Simulation summary

| formula | symmetry | system | theory | remark | result | measured |
|---|---|---|---|---|---|---|
| SnS2 | R-3m | carriers: electrons, per-atom: 0.05 | r2SCAN | - | SC transition temperature (r2SCAN, electron-doped, 0.05 e⁻/atom) 0.1 K; superconducting T_c from an anisotropic r2SCAN calculation with 0.05 extra electrons/atom 0.1 K; r2SCAN electron-phonon coupling constant λ at a doping of 0.05 electrons per atom 0.31; r2SCAN logarithmically averaged phonon energy ħω_log with 0.05 added electrons per atom 23.8 meV | - |
| CuGeAsTe | P21/c | - | r2SCAN | - | crystallographic density D_x 5.56 g/cm^3; formation energy with respect to competing phases 54 meV atom⁻¹; energy of cohesion 3.28 eV/atom; total density of states (TDOS) at E_F 0.15 per eV per atom | - |
| TcTi6Zr2 | P-31m | - | r2SCAN | - | crystallographic density D_x 5.73 g/cm^3; formation energy with respect to competing phases 141 meV atom⁻¹; energy of cohesion 5.07 eV/atom; total density of states (TDOS) at E_F 1.32 per eV per atom | - |
| Li2InGa2Ge2As | P3m1 | - | r2SCAN+rVV10 | - | rigidity modulus 44 GPa; Young's modulus E 106 GPa | - |
| Al4GeSiAs4 | R3m | temperature: 300 | r2SCAN | - | largest principal value of the r2SCAN BTE lattice thermal conductivity tensor at 300 K 86.58 W m⁻¹ K⁻¹; mean κ_lat at 300 K with no phonon–isotope scattering (r2SCAN phonon BTE) 86.39 W m⁻¹ K⁻¹; four-phonon scattering fraction for heat-carrying modes at 300 K from the Boltzmann transport equation with r2SCAN 15.5 %; phonon MFP at 50% of cumulative κ_L at 300 K from the Boltzmann transport equation with r2SCAN 385.6 nm; aa component of the lattice thermal conductivity tensor at 300 K (BTE with r2SCAN force constants) 86.58 W m⁻¹ K⁻¹; lattice contribution to the thermal conductivity along b at 300 K (Boltzmann transport, r2SCAN meta-GGA) 86.58 W m⁻¹ K⁻¹ | - |
| MoTc2Si | P4/mmm | (111) surface | PBEsol | - | work function 4.75 eV | - |
| Be3WN4 | P-43m | (211) surface | r2SCAN | may be polar | surface energy per unit area 2.55 J/m2 | - |
| Ni2SrKH6 | Fm-3m | - | r2SCAN, for the best-conducting or the mean polarisation | - | photon energy at which the interband ε_2 reaches 1 for the best-conducting or the mean polarization 0.33 eV; lowest plasmon energy (best-conducting or mean polarization) 1.07 eV | - |
| ZnSb2 | P41212 | temperature: 300 | r2SCAN | - | lattice thermal conductivity along [001] at 300 K obtained by solving the BTE with r2SCAN force constants 5.09 W m⁻¹ K⁻¹ | - |
| W18TiO38 | C2/m | - | r2SCAN+U | - | maximum local magnetic moment 1.02 Bohr magnetons; saturation magnetization 0.00 T; magnitude of the spin polarisation P at the Fermi energy 0.00 % | - |
| Si3P2 | C2/m | temperature: 300 | HSE06 | - | largest eigenvalue of the κ_l tensor at 300 K (HSE06 + BTE) 81.57 W m⁻¹ K⁻¹; mean lattice contribution to the thermal conductivity at 300 K with all elements monoisotopic (Boltzmann equation, HSE06) 49.54 W m⁻¹ K⁻¹; relative contribution of four-phonon processes to the scattering of heat-carrying modes at 300 K, from the Boltzmann transport equation with HSE06 7.7 %; κ-weighted median phonon MFP (HSE06, BTE, 300 K) 196.5 nm; a-axis lattice thermal conductivity at 300 K (BTE, HSE06) 33.95 W m⁻¹ K⁻¹; HSE06 phonon thermal conductivity in the b direction at 300 K from Boltzmann transport theory 81.57 W m⁻¹ K⁻¹ | - |
| Cu6CaO8 | Fm-3m | - | r2SCAN | - | C* 15; L* value 53; a* (+ red, − green) 10; color coordinate b* -11; lowest plasma energy ħω_p over all polarisations 1.16 eV; E_p,mid/E_p,max of the three principal plasma energies 0.74 | - |
| AlPtTa | F-43m | - | HSE06 | - | calculated smallest direct band-gap energy E_g,dir 1.20 eV; crystallographic density D_x 12.25 g/cm^3; formation energy with respect to competing phases 33 meV atom⁻¹ | - |
| Y5C3 | R-3m | - | r2SCAN | the magnetic order is undecided | net spin moment 0.16 μB/atom | - |
| MgLiH3 | Pnma | (120) surface | r2SCAN | - | surface energy per unit area 0.57 J/m2 | - |
| GaIn15Zn4O4N16 | P1 | - | Meep, on r2SCAN+rVV10 with the gap of HSE06 | - | WGP extinction ratio at 193 nm 53.5 dB; WGP transmittance at 193 nm 27 % | - |
| MgP2 | Pna21 | - | G₀W₀@r2SCAN | - | calculated direct bandgap E_g,dir (G0W0 with SOC) 2.56 eV; calculated difference between the direct and fundamental band gaps (G0W0+SOC) 0.26 eV | - |
| cesium selenate | Pnma | temperature: 300 | Boltzmann equation in r2SCAN | - | average phonon broadening relative to mode frequency at 300 K from the BTE with the r2SCAN functional 23.50 % | - |
| beta-Ga2O3 | C2/m | - | HSE06 | - | a-axis lattice thermal conductivity at 300 K (BTE, HSE06) 12.56 W m⁻¹ K⁻¹; HSE06 phonon thermal conductivity in the b direction at 300 K from Boltzmann transport theory 20.67 W m⁻¹ K⁻¹; HSE06 κ_ph(300 K) along the crystallographic c axis from the Peierls–Boltzmann equation 15.57 W m⁻¹ K⁻¹; κ-weighted median phonon MFP (HSE06, BTE, 300 K) 67.4 nm; mean lattice contribution to the thermal conductivity at 300 K with all elements monoisotopic (Boltzmann equation, HSE06) 16.49 W m⁻¹ K⁻¹; relative contribution of four-phonon processes to the scattering of heat-carrying modes at 300 K, from the Boltzmann transport equation with HSE06 5.7 % | thermal conductivity 21 W/(m K) (β) |
| nickel metasilicate | R-3 | temperature: 300, grain: 20 | Boltzmann equation in PET-OMat, on a structure that the potential relaxed and DFT didn't | - | MLIP-BTE ⟨κ_lat⟩ at 300 K 19.00 W m⁻¹ K⁻¹; largest eigenvalue of the κ_l tensor at 300 K (MLIP + BTE) 19.59 W m⁻¹ K⁻¹; smallest eigenvalue of κ_lat (ML potential, phonon BTE, T = 300 K) 17.83 W m⁻¹ K⁻¹; κ_L,max/κ_L,min at 300 K (MLIP, BTE) 1.10; direction-averaged LTC in the isotopically pure limit at 300 K (MLP-based phonon BTE) 19.42 W m⁻¹ K⁻¹; MLIP-BTE average phonon linewidth normalized by frequency at 300 K 1.06 % | - |
| Hg2Sn17 | Fd-3m | (100) surface | r2SCAN+rVV10 | - | surface energy per unit area 0.69 J/m2 | - |
| SrGe3Si4 | P-3m1 | - | r2SCAN | - | net spin moment 0.00 μB/atom | - |
| Be3Ni4Mn | P4/mmm | (111) surface | r2SCAN | - | surface energy per unit area 2.66 J/m2 | - |
| BaLi2SiTe4 | I-42m | - | r2SCAN+rVV10 | - | net spin moment 0.00 μB/atom | - |
| NbCu2LiSe4 | P-42m | temperature: 300 | Boltzmann equation in PET-MAD, on a structure that the potential relaxed and DFT didn't | - | MLIP-BTE ⟨κ_lat⟩ at 300 K 5.88 W m⁻¹ K⁻¹; largest eigenvalue of the κ_l tensor at 300 K (MLIP + BTE) 7.10 W m⁻¹ K⁻¹; smallest eigenvalue of κ_lat (ML potential, phonon BTE, T = 300 K) 3.45 W m⁻¹ K⁻¹; κ_L,max/κ_L,min at 300 K (MLIP, BTE) 2.06; direction-averaged LTC in the isotopically pure limit at 300 K (MLP-based phonon BTE) 6.00 W m⁻¹ K⁻¹; MLIP-BTE average phonon linewidth normalized by frequency at 300 K 2.42 % | - |
| CaN4 | P4/mbm | - | r2SCAN | - | rigidity modulus 36 GPa; Young's modulus E 89 GPa | - |
| Ba4CoOs2O12 | R-3m | (0001) surface | r2SCAN | - | work function 3.41 eV | - |
| AlCdSiAs3 | P21 | (100) surface | r2SCAN | - | ionisation energy 5.53 eV | - |
| Ni3Si2 | Cmcm | - | r2SCAN | - | crystallographic density D_x 6.66 g/cm^3; formation energy with respect to competing phases 72 meV atom⁻¹; energy of cohesion 5.08 eV/atom; total density of states (TDOS) at E_F 0.34 per eV per atom | Ni3Si2 (Cmc21): density 6.72 g/cm³ (X-ray) |
| Cs2Sr2BiAsO6 | P21 | - | r2SCAN | - | average volume per atom 23.3 Å³/atom | - |
| LaY3Rh3PtSbTe3 | P63mc | - | r2SCAN+rVV10 | - | net spin moment 0.00 μB/atom | - |
| KAl2SnBi3 | R3m | - | r2SCAN | - | net spin moment 0.00 μB/atom | - |